Calculated properties

Cd3SSeTe in P3m1 by GGA-PBEsol => mean atomic volume 28.7 Å^3/atom